DFT results

crystal	symmetry	functional	result
RbTlI₃Br	I4mm	DFT-r2SCAN	optical permittivity ε_opt 4.64; min ω_opt(Γ) 17 1/cm; frequency of the highest optical mode at the Γ point (LO–TO splitting included) 169 1/cm
Ca₃Bi₂Ge₃O₁₂	Ia3̄d	DFT-r2SCAN	mass per unit volume 5.76 g/cm^3; E_hull (compound itself excluded from the hull) 35 meV per atom; cohesive energy of the solid 5.03 eV atom⁻¹